First-principles data

Within r2SCAN+rVV10, the short-circuited CoSi₂/o-Hf₀.₅Zr₀.₅O₂/CoSi₂ heterostructure (polar Pca2_1 phase, Si-terminated electrodes, all layers (001)-oriented) (8 cation planes thick, ordered alloy, fluorite-type CoSi2 strained to fit the film, abrupt single-domain model, polarization counted from cubic fluorite, with 1/2 O removed and 1/2 N added for each outermost cation at its top interface, polarized toward the top interface, planes counted from the interface that the polarization points away from) (remark: not checked against measurements; the electrode is strained by up to 5.1%) is found to have a density of states at the Fermi level in cation plane 1 of 0.039 per eV per cation, a density of states at the Fermi level in cation plane 2 of 0.0041 per eV per cation, a density of states at the Fermi level in cation plane 3 of 0.00016 per eV per cation, a density of states at the Fermi level in cation plane 4 of 1.1e-05 per eV per cation, a density of states at the Fermi level in cation plane 5 of 2.1e-05 per eV per cation and a density of states at the Fermi level in cation plane 6 of 0.00024 per eV per cation.